| Formula | Case | Functional | Remark | Reaction enthalpy at 298 K [eV] |
|---|---|---|---|---|
| the reaction NiCp(NO)(g) + 2 SiH4(g) → NiSi2(s) + 1/3 CpH(g) + 2/3 C2H2(g) + HCN(g) + CO(g) + 13/3 H2(g) | - | ωB97M(2) with measured sublimation enthalpies and rev-vdW-DF2's formation energy of the solid | the same calculation in ωB97M-V missed its lab check | -0.15 |
| the reaction MoCp(CO)2(NO)(g) + 3 NH3(g) → Mo(s) + 4 HCN(g) + 3 CO(g) + 5 H2(g) | - | ωB97M-V with measured sublimation enthalpies | this method missed its lab check | 5.42 |
| the reaction TiI4(g) + 4 SiH2Cl2(g) → TiSi2(s) + 2 SiI2(g) + 8 HCl(g) | - | ωB97M(2) with measured sublimation enthalpies and rev-vdW-DF2's formation energy of the solid | the same calculation in ωB97M-V missed its lab check | 8.66 |
| reaction Rh(hfac)(CO)2(g) + 5/4 O2(g) → Rh(s) + CF3CHO(g) + 3/2 CF2O(g) + 1/2 CO2(g) + 3 CO(g) | hfac: hexafluoroacetylacetonate | CCSD(T) with measured sublimation enthalpies | - | -3.62 |
| the reaction Ru(acac)3(g) → Ru(s) + 15/4 C2H4(g) + 6 CO(g) + 3/2 CH4(g) | acac: acetylacetonate | ωB97M(2) with measured sublimation enthalpies | the same calculation in ωB97M-V missed its lab check | 5.29 |
| the reaction W((CH3)3CN)2(N(CH3)2)2(g) + 5 SiH2I2(g) → WSi2(s) + 2 CH3C(CH2)CH3(g) + 2 CH3NCH2(g) + 3 SiI2(g) + 2 H2(g) + 2 NH3(g) + 4 HI(g) | - | ωB97M-V with measured sublimation enthalpies and rev-vdW-DF2's formation energy of the solid | this method missed its lab check | 7.21 |
| the reaction Ir(CH2CHCH2)3(g) + 21 O3(g) → Ir(s) + 9 CO2(g) + 9/2 H2(g) + 21 O2(g) + 3 H2O(g) | - | CCSD(T) with measured sublimation enthalpies | - | -77.97 |
| reaction Ir(acac)(CO)2(g) + [Al(N(CH3)2)3]2(g) → IrAl(s) + Al(N(CH3)2)2(acac)(g) + 2 HN(CH3)2(g) + 2 CH3NCH2(g) + 2 CO(g) | acac: acetylacetonate | ωB97M(2) with measured sublimation enthalpies and rev-vdW-DF2's formation energy of the solid | the same calculation in ωB97M-V missed its lab check | 2.92 |
| reaction Ru(acac)3(g) + 1/2 Si2H6(g) → RuSi(s) + 3 CH3CHO(g) + 3 C2H4(g) + 3 CO(g) | acac: acetylacetonate | ωB97M-V with measured sublimation enthalpies and rev-vdW-DF2's formation energy of the solid | this method missed its lab check | 2.50 |
| reaction Nb(CH3)3Cl2(g) + 3 SiH3CH3(g) → NbSi2(s) + SiCl2(g) + 3/2 H2(g) + 6 CH4(g) | - | ωB97M(2) with measured sublimation enthalpies and rev-vdW-DF2's formation energy of the solid | the same calculation in ωB97M-V missed its lab check | -4.40 |
| reaction Mo((CH3)3CN)2(N(CH3)2)2(g) + 2 SiHCl3(g) + 3 H2(g) → MoSi2(s) + 2 CH3C(CH2)CH3(g) + 2 CH3NCH2(g) + 6 HCl(g) + 2 NH3(g) | - | ωB97M-V with measured sublimation enthalpies and rev-vdW-DF2's formation energy of the solid | this method missed its lab check | 3.66 |
| the reaction 2 Ni(tmeda)Cl2(g) + 8 SiHCl3(g) → Ni2Si(s) + 2 tmeda(g) + 7 SiCl4(g) + 4 H2(g) | tmeda: tetramethylethylenediamine | ωB97M(2) with measured sublimation enthalpies and rev-vdW-DF2's formation energy of the solid | the same calculation in ωB97M-V missed its lab check | -1.76 |